Simulation summary

HSE06 on r2SCAN geometries run on amorphous In-Ga oxide (In:Ga = 1:5), Ga atom (bonded to 4 O; to 5 O without the defect; 3.65 Å from the defect) at interstitial H (charge -1; as a hydroxyl; nearest metals Ga at 2.4 Å, Ga at 2.6 Å, Ga at 2.7 Å, Ga at 2.7 Å and Ga at 2.8 Å) (remark: such values missed their lab check; a learned potential made the glass; metals trap two of the electrons, and in HSE06 such forms are almost never as stable as charge +1) finished: nuclear quadrupole coupling constant C_Q of ⁷¹Ga = -19.5 MHz
DFT-r2SCAN run on amorphous ternary oxide containing gallium and zinc in a mole ratio of 2 to 1, Ga atom (bonded to 4 O; 2.91 Å from the defect) at interstitial H (charge -1; as H on metal; nearest metals Zn at 1.6 Å, Ga at 1.8 Å, Ga at 2.9 Å, Zn at 3.1 Å and Zn at 3.2 Å) (remark: such values missed their lab check; a learned potential made the glass; usually not the lowest form at this charge) finished: nuclear quadrupole coupling constant C_Q of ⁷¹Ga = -20.8 MHz, electric field gradient asymmetry parameter = 0.88